{"compound": "GaCuSO", "space_group": "R3m", "method": "EV93", "effective mass of electrons [m_0]": 0.38}
{"compound": "In2SeS", "space_group": "Cm", "method": "DFT (LDA)", "effective mass of electrons [m_0]": 0.25}
{"compound": "GaBiCa2S5", "space_group": "Cmc2_1", "system": "at 6 GPa", "method": "DFT-PBEsol", "effective mass of electrons [m_0]": 0.29}
{"compound": "Mg2SrAs2O8", "space_group": "P-3", "method": "AM05", "effective mass of electrons [m_0]": 0.48}
{"compound": "C7H4BrNSe", "space_group": "P21", "method": "r2SCAN+D3(BJ)-ATM", "effective mass of electrons [m_0]": 2.13}
{"compound": "C8H6N2S6", "space_group": "P2_1/c", "system": "at 0.5 GPa", "method": "r2SCAN+D3(BJ)", "effective mass of electrons [m_0]": 0.67}
{"compound": "Ne", "space_group": "Im-3m", "system": "+2% biaxial strain in the (001) plane", "experimental value": "unstrained Ne (solid, Fm-3m): electron mass = 0.5 m_e (from Wannier series of Xe impurity, impurity exciton spectra)", "method": "rVV10", "effective mass of electrons [m_0]": 0.75}
{"compound": "HgCoC4N4Se4", "space_group": "I-4", "system": "+1.6% biaxial strain in the (001) plane, other dimensions held", "method": "DFT-PBEsol", "remark": "doubtful: it relaxed to a cell whose proportions differ from the given one's by over 8%", "effective mass of electrons [m_0]": 2.39}
{"compound": "Kr", "space_group": "P63/mmc", "experimental value": "Kr (solid, Fm-3m): electron mass = 0.5 m_e (from Wannier series of methyl iodide impurity, impurity absorption spectra)", "method": "r2SCAN+D4", "effective mass of electrons [m_0]": 0.47}
{"compound": "In7Te10", "space_group": "R32", "system": "at 1.5 GPa", "method": "DFT-PBEsol", "effective mass of electrons [m_0]": 0.10}
{"compound": "trirutile Ta2MgO6", "system": "+3% uniaxial strain along [110], other dimensions held", "method": "r2SCAN+SOC", "effective mass of electrons [m_0]": 1.72}
{"compound": "C13H10N4S5", "space_group": "C2", "method": "r2SCAN+D3(BJ)-ATM", "effective mass of electrons [m_0]": 1.52}
{"compound": "Sn2Cd2S3Se", "space_group": "R-3m", "system": "on the lattice of Pb2Sn2S3Se", "method": "DFT-PBEsol", "remark": "doubtful: the gap is so narrow that the bands may be inverted", "effective mass of electrons [m_0]": 0.18}
{"compound": "VMgO3", "space_group": "Cmcm", "system": "-2% biaxial strain in the (010) plane", "method": "LDA+U", "effective mass of electrons [m_0]": 2.30}
{"compound": "CsGeF3", "space_group": "R3c", "method": "DFT (LDA)", "remark": "doubtful", "effective mass of electrons [m_0]": 0.80}
{"compound": "SeO2", "space_group": "Pmc2_1", "method": "GAM", "effective mass of electrons [m_0]": 1.30}
{"compound": "C8H4Cl2N2", "space_group": "C2/c", "system": "at 1 GPa", "method": "rVV10", "effective mass of electrons [m_0]": 3.15}
{"compound": "SrSiCl6", "space_group": "Fm-3m", "method": "TASK", "remark": "doubtful", "effective mass of electrons [m_0]": 0.64}
{"compound": "ZrSrSbPO8", "space_group": "Cm", "system": "on the lattice of SrZrSbAsO8", "method": "DFT-HSE06", "effective mass of electrons [m_0]": 0.83}
{"compound": "Xe", "space_group": "Fm-3m", "method": "HSE06+D3", "effective mass of electrons [m_0]": 0.45}
{"compound": "delafossite AgAlO2", "space_group": "R-3m", "system": "+1.5% uniaxial strain along [11-20], other dimensions held", "method": "DFT (LDA)", "effective mass of electrons [m_0]": 0.50}
{"compound": "GaScN2", "space_group": "Cm", "system": "on the lattice of ScAlN2", "method": "DFT-PBEsol", "remark": "doubtful", "effective mass of electrons [m_0]": 0.24}
{"compound": "Ga3Al3S6TeSe2", "space_group": "Cm", "system": "+1% biaxial strain in the (001) plane", "method": "BLYP+D3(BJ)", "remark": "doubtful", "effective mass of electrons [m_0]": 0.39}
{"compound": "NiPtHf2Ge2", "space_group": "R3m", "system": "on the lattice of Ti2PtNiGe2", "method": "DFT-PBEsol", "effective mass of electrons [m_0]": 1.17}
{"compound": "Pb3O4", "space_group": "Pbam", "system": "-0.5% uniaxial strain along [100]", "method": "optB88-vdW", "effective mass of electrons [m_0]": 0.63}
{"compound": "ilmenite-type MgGeO3", "space_group": "R-3", "system": "-1.5% uniaxial strain along [1-100], other dimensions held", "method": "AM05", "effective mass of electrons [m_0]": 0.34}
{"compound": "K2Se5", "space_group": "C2/m", "method": "DFT-r2SCAN", "effective mass of electrons [m_0]": 0.46}
{"compound": "brookite TiO2", "system": "+1.5% uniaxial strain along [100], other dimensions held", "experimental value": "unstrained TiO2 (anatase, I41/amd): electron mass = 1 m_e (smallest effective mass, slightly oxygen-deficient)", "method": "GFN1-xTB (tight binding)", "remark": "doubtful", "effective mass of electrons [m_0]": 2.88}
{"compound": "cubic perovskite NiTlF3", "method": "mBJ", "effective mass of electrons [m_0]": 0.81}
{"compound": "N-Nb2O5", "space_group": "C2/m", "system": "+2% biaxial strain in the (001) plane, other dimensions held", "experimental value": "Nb2O5 (α): electron mass = 4 m_e (oxygen-deficient, n-type, Seebeck effect)", "method": "DFT-PBEsol", "effective mass of electrons [m_0]": 0.73}
{"compound": "Sr2ZrPbO6", "space_group": "Pmna", "method": "DFT-PBEsol", "effective mass of electrons [m_0]": 0.41}
{"compound": "Al2Si2O7", "space_group": "Fd-3m", "method": "optB88-vdW", "effective mass of electrons [m_0]": 0.38}